First-principles data

first transition state (TS1) in the aqueous reaction of H2O with Si(OSiH3)F2-OSiH3 (SiO2 model cluster, Si-O bond cleavage), 2 further explicit waters, in pure water, associative path; at this point: Si-O forms by B3LYP-D4/C-PCM => silicon–oxygen separation along the bond to the leaving group 1.620 Å, magnitude of the imaginary vibrational frequency 160 cm⁻¹, forming Si–O bond distance 2.287 Å, angle between the forming bond and the leaving-group bond 82 degrees
first transition state in the aqueous cleavage of the Si-O bond of Si(OSiH3)3-OH (a cluster model of SiO2) by water (helped by NH4⁺), 3 further explicit waters, etchant at 1 mol/L, associative path; at this point: Si-O forms and 2 H transfers by B3LYP-D4/C-PCM => silicon–oxygen separation along the bond to the leaving group 1.693 Å, magnitude of the imaginary vibrational frequency 347 cm⁻¹, forming Si–O bond distance 1.824 Å, angle between the forming bond and the leaving-group bond 86 degrees
second transition state in the aqueous cleavage of the Si-O bond of Si(OH)F2-OH by HF2⁻ with NH4⁺, 3 further explicit waters, etchant at 1 mol/L, its parts already together, associative path; at this point: H transfer by B3LYP-D4/C-PCM => silicon–oxygen separation along the bond to the leaving group 1.704 Å, magnitude of the imaginary vibrational frequency 417 cm⁻¹
the second transition state in the aqueous cleavage of the Si-O bond of Si((CH2)3NH2)(OH)2-OSiH3 (a cluster model of a low-k film or a silane's monolayer) by water (helped by H3PO4), 3 further explicit waters, etchant at 1 mol/L, associative path; at this point: Si-O breaks and H transfer by B3LYP-D4/C-PCM => silicon–oxygen separation along the bond to the leaving group 1.975 Å, magnitude of the imaginary vibrational frequency 602 cm⁻¹
the first intermediate in the aqueous cleavage of the Si-O bond of Si(OH)2F-OH by HF2⁻ with NH4⁺, 3 further explicit waters, etchant at 1 mol/L, its parts already together, associative path; at this point: adduct by B3LYP-D4/C-PCM => silicon–oxygen separation along the bond to the leaving group 1.687 Å
1st intermediate of Si-O cleavage by aq. HF2⁻ (Si(OSiH3)(OH)2-OSiH3, cluster model for SiO2), 2 further explicit waters, etchant at 1 mol/L, associative path; at this point: adduct by B3LYP-D4/C-PCM => silicon–oxygen separation along the bond to the leaving group 1.766 Å, length of the new Si-F bond 1.741 Å, angle between the newly formed bond and the leaving-group bond 179 degrees
second transition state (TS2) on the pathway in which H2PO4⁻ attacks Si(OSiH3)3-OSiH3 (a cluster representing SiO2) in water and breaks its Si–O bond, 3 further explicit waters, etchant at 1 mol/L, associative path; at this point: Si-O breaks and H transfer by B3LYP-D4/C-PCM => silicon–oxygen separation along the bond to the leaving group 1.877 Å, magnitude of the imaginary vibrational frequency 561 cm⁻¹
first intermediate in the aqueous cleavage of the Si-O bond of SiF3-OAl(OH)2(H2O) (a cluster model of a silicate of Al) by acid hydrolysis with H3O⁺, 3 further explicit waters, etchant at 1 mol/L, associative path; at this point: adduct by B3LYP-D4/C-PCM => silicon–oxygen separation along the bond to the leaving group 1.615 Å
intermediate in the aqueous cleavage of the Si-O bond of SiF3-OSi(OH)3 (a cluster model of SiO2) by acid hydrolysis with H3O⁺, no further explicit waters, etchant at 1 mol/L, associative path; at this point: adduct by B3LYP-D4/C-PCM => silicon–oxygen separation along the bond to the leaving group 1.833 Å
third TS in breaking the Si-O bond of the SiO2 model cluster SiF3-OSiH3 with F⁻ ions in water, 4 further explicit waters, etchant at 1 mol/L, associative path; at this point: 2 H transfers by B3LYP-D4/C-PCM => silicon–oxygen separation along the bond to the leaving group 1.775 Å, magnitude of the imaginary vibrational frequency 708 cm⁻¹
the second transition state in the aqueous cleavage of the Si-O bond of Si(OH)3-OSiH3 (a cluster model of SiO2) by H3PO4, 2 further explicit waters, etchant at 1 mol/L, associative path; at this point: H transfer by B3LYP-D4/C-PCM => silicon–oxygen separation along the bond to the leaving group 1.842 Å, magnitude of the imaginary vibrational frequency 570 cm⁻¹
the gas-phase protolysis SiBr4 + CH3CH2OH → SiBr3OCH2CH3 + HBr by ωB97X-D3(BJ) => Si-O bond length in the first product (bond formed by the reaction) 1.61 Å, Mayer bond order between the newly bonded Si and O atoms in the first product 1.32, Hirshfeld charge of Si in the first product 0.34 e, r(H–Br) for the bond formed in the second product 1.42 Å, Mayer bond order of the second product's new hydrogen–bromine bond 0.99
the intermediate in the aqueous cleavage of the Si-O bond of Si(CH3)(OH)2-OSiH3 (a cluster model of a low-k organosilicate) by water, 4 further explicit waters, in pure water, associative path; at this point: adduct by B3LYP-D4/C-PCM => silicon–oxygen separation along the bond to the leaving group 1.817 Å
second transition state in the aqueous cleavage of the Si-O bond of SiF3-OTi(OH)3 (a cluster model of a silicate of Ti) by OH⁻, 3 further explicit waters, etchant at 1 mol/L, associative path; at this point: Si-O forms by B3LYP-D4/C-PCM => silicon–oxygen separation along the bond to the leaving group 1.691 Å, magnitude of the imaginary vibrational frequency 58 cm⁻¹, forming Si–O bond distance 2.959 Å, angle between the forming bond and the leaving-group bond 83 degrees
protonolysis reaction SiBr2(OCH3)2(g) + CH3OH(g) → SiBr(OCH3)3(g) + HBr(g) by ωB97X-D3(BJ) => Si-O bond length in the first product (bond formed by the reaction) 1.62 Å, Mayer bond order between the newly bonded Si and O atoms in the first product 1.26, Hirshfeld charge of Si in the first product 0.50 e, r(H–Br) for the bond formed in the second product 1.42 Å, Mayer bond order of the second product's new hydrogen–bromine bond 0.99
reaction intermediate for Si–O bond cleavage by H2F3⁻ in the SiO2 cluster model Si(OSiH3)2(OH)-OH in aqueous solution, 3 further explicit waters, etchant at 1 mol/L, associative path; at this point: adduct by B3LYP-D4/C-PCM => silicon–oxygen separation along the bond to the leaving group 1.854 Å, length of the new Si-F bond 1.723 Å, angle between the newly formed bond and the leaving-group bond 180 degrees